Simulation summary

Cu3Ni (Pm-3m, #221) by BEEF-vdW -> formation energy 0.02 eV/atom
B2 iron monosilicide by r²SCAN -> formation energy -0.27 eV/atom; vs experiment: FeSi (P213): formation enthalpy -19.2 kcal/mol (298 K, listed as formation energy)
O2PbRb2 (P-1, #2) by r²SCAN -> formation energy -1.37 eV/atom
Cu3La3Pd2 (P-62m, #189) by r²SCAN -> formation energy -0.41 eV/atom